Computed values

| formula | symmetry | case | method | remark | result |
|---|---|---|---|---|---|
| CsInBr$_{2}$ | C2/c | - | PET-OMAD-S (machine-learned potential) | - | enthalpy of formation -1.3 eV atom⁻¹ |
| Ti$_{2}$CSb | R$\bar{3}$m | nitrogen substituting for carbon, 1 in 7 | GGA-PBEsol | - | DOS within ~0.4 eV of E$_{F}$ 0.809 states/eV per atom |
| Al4TiGeO10 | Amm2 | neutral Al vacancy (site 2 of 2), 48-atom cell | GGA-PBEsol | - | computed energy gap between occupied and unoccupied states 0.181 eV |
| CuAsSe$_{2}$ (100) surface | Pna2$_{1}$ | 7.6 Å film | HISS | - | computed band-gap energy 1.2 eV |
| WCo2Pt | I-4m2 | - | r²SCAN | - | computed band-gap energy 0.0 eV |
| wolframite-type scandium niobate | - | silver substituting for niobium, 1 in 4 | MACE-MPA-0 (machine-learned potential) | - | substitutional energy 12.0 eV |
| MgZrPdAg | F$\bar{4}$3m | - | HSE06 | - | DOS within ~0.4 eV of E$_{F}$ 0.576 states/eV per atom |
| Zr$_{2}$FePd$_{9}$ | P4/mmm | neutral missing palladium atom (site 2 of 4), 24-atom cell | GGA-PBEsol | - | DOS within ~0.4 eV of E$_{F}$ 0.495 states/eV per atom; spin polarization around the Fermi energy -38.96 %; net spin magnetization integrated over the cell 8.672 μ_B; maximum local spin moment 3.451 μ_B |
| TiNb$_{5}$Mo$_{6}$ (001) surface | Immm | 20.3 Å film | vdW-DF3-opt2 | doubtful: it includes the strain energy of another functional's geometry | surface energy 2.8 J/m^2 |
| YAlGe | I4/mmm | lanthanum substituting for yttrium, 1 in 10 | HSE06 | - | DOS within ~0.4 eV of E$_{F}$ 0.363 states/eV per atom |
| RuIr$_{3}$O$_{8}$ | R$\bar{3}$ | - | GGA-PBEsol | - | DOS within ~0.4 eV of E$_{F}$ 0.600 states/eV per atom |
| ordered Cd$_{0.2}$Hg$_{0.2}$Zn$_{0.6}$Te | Cm | neutral missing tellurium atom (site 2 of 5), 30-atom cell, from the pure elements | r2SCAN+D4 | doubtful: the cell, or its vacuum, may be too small for this result | ΔE$_{f}$ 2.0 eV |
| Ni6In2N | Fm-3m | (111) surface, 8.7 Å film | GGA-PBEsol | - | vacuum work function 4.8 eV |
| CoSeBr | Pmmn | - | rVV10 | - | lowest zone-centre optic mode frequency (negative when imaginary) 68.85 1/cm |
| Ca$_{2}$Ni$_{3}$GaSi$_{4}$ | C222 | silver substituting for nickel (4-fold site), 1 in 9 | HSE12s | - | DOS within ~0.4 eV of E$_{F}$ 0.270 states/eV per atom |
| Na$_{2}$ScO$_{6}$I | R$\bar{3}$ | - | MACE-MPA-0 (machine-learned potential) | - | Hill shear modulus 55.15 GPa; Hill-averaged Young's modulus 139.8 GPa; C$_{11}$ 195.9 GPa; C$_{12}$ 59.25 GPa; C$_{13}$ 54.12 GPa; C$_{33}$ 175.4 GPa |
| V$_{2}$GaC (11$\bar{2}$0) surface | R3m | 4.3 Å film | r²SCAN | - | vacuum work function 4.2 eV |
| MgAgZn$_{2}$ | I$\bar{4}$m2 | - | GGA-PBEsol | - | Debye temperature from elastic constants 226.1 K |
| Pt$_{5}$Pd$_{4}$ (001) surface | Immm | 11.7 Å film | GGA-PBEsol | - | vacuum work function 5.6 eV |
| TiZn3 | P63/mmc | - | r²SCAN | - | a 5.569 Å; c 4.293 Å; calculated density 7.028 g cm⁻³; nearest-neighbor distance averaged over all atoms 2.675 Å; min. internuclear distance 2.668 Å |
| Mg$_{2}$Au$_{2}$Ag$_{3}$ (100) surface | C2/m | 13.2 Å film | r²SCAN | - | vacuum work function 3.6 eV |
| ordered Mg$_{0.4}$Cd$_{0.6}$Te (100) surface | Imm2 | 4.6 Å film | HISS | - | E$_{vac}$ − E$_{VBM}$ 6.4 eV |
| RuBiAs (010) surface | P2$_{1}$/c | 9.7 Å film | r2SCAN+SOC | - | DOS within ~0.2 eV of E$_{F}$ 0.450 states/eV per atom |
| Ca$_{3}$RuO$_{6}$ | R$\bar{3}$ | - | HSE06 | - | computed largest gap near E$_{F}$ 1.067 eV; computed energy gap between occupied and unoccupied states 0.025 eV; maximum local spin moment 1.489 μ_B |